Task: estimate the HSE06 result for a (010)-oriented surface of Au₂GeBi₂ (P1̄, no. 2) (12.0 Å thick film).
Answer: work function Φ 4.09 eV

Task: estimate the HSE06 result for the (110) surface of Sr3In2As4 (C2/m) (12.1 Å film).
Answer: conduction band minimum below the vacuum level 2.51 eV

Task: estimate the rVV10 result for a neutral vacant Zr site in ZrTeSe₄ (C2/m, no. 12) (pure-element reservoirs, 36-atom supercell) (remark: doubtful: the cell, or its vacuum, may be too small for this result).
Answer: ΔEf 5.66 eV

Task: estimate the PBEsol result for a (010)-oriented surface of CsAuClF₂ (C2/m, no. 12) (9.8 Å thick film).
Answer: E_surf 0.13 J/m^2

Task: estimate the HSEsol result for a (100)-oriented surface of SrMg₂AuGa (I4mm, no. 107) (6.6 Å thick film) (remark: doubtful: it includes the strain energy of another functional's geometry).
Answer: E_surf 0.88 J/m^2

Task: estimate the HISS result for neutral Ag on the Zn site (site 1 of 2) in AgCuZn₂ (I4̄m2, no. 119) (36-atom supercell).
Answer: N(E) within ~0.4 eV of EF 0.192 states/eV per atom

Q: What does vdW-DF2 give for a (101̄0)-oriented surface of Hf₂Si (dihafnium silicide) (P6̄2m, no. 189) (18.8 Å thick film)?
A: The N(E) within ~0.2 eV of EF is 0.691 states/eV per atom.

Q: What does MACE-MPA-0 (machine-learned potential) give for Cd₂HfTiO₆ (R3, no. 146)?
A: The ΔHf is -2.55 eV/atom.

Task: estimate the LC-ωPBE result for a Sc atom occupying an Ag lattice site in chalcopyrite silver gallium sulfide (I4̄2d, no. 122) (1 in every 16 substituted) (remark: doubtful: a hybrid seldom loses a moment, so this one has probably kept a false state from its start).
Answer: total spin magnetic moment of the cell 0.000 Bohr magnetons and maximum local spin moment 0.741 Bohr magnetons

Q: What does r²SCAN give for a Pb atom occupying an Ag lattice site in SrAu₂Ag₂ (I4/mmm, no. 139) (1 in every 10 substituted)?
A: The cell parameter a is 4.205 Å, the lattice constant c is 13.05 Å, the mean dopant–neighbour distance over the 8 closest atoms is 2.980 Å and the ΔV_atom/V_atom is 1.867 %.

Q: What does r²SCAN+SOC give for TaAs (tantalum arsenide) (P6₃/mmc, no. 194) (remark: doubtful: it includes the strain energy of another functional's geometry)?
A: The ΔHf is -0.54 eV/atom.

Q: What does HSE06 give for a Rh substitutional (site 2 of 2) in ST12 germanium (1 in every 24 substituted)?
A: The theoretical HOMO-LUMO gap is 0.000 eV.